Calculated properties

thermal ALD of Pt on Pt(111) from Pt(CH3)2(cod), then O2, doses: 10 Pa for 2 s then 100 Pa for 10 s, with 5 s purges, cod: 1,5-cyclooctadiene
functional: a mean-field microkinetic model on optB88-vdW//rev-vdW-DF2 (worse than guessing on published processes)
remark: this model missed its lab check; the precursor already loosens a ligand as it lands; the model has no sink for the precursor's carbon, so any that stays limits growth; no growth of Pt, with solid C favoured; that may be false, as this functional puts deposition too far uphill
net growth per cycle (GPC) of Pt at 100 °C: 0.00 atoms/nm²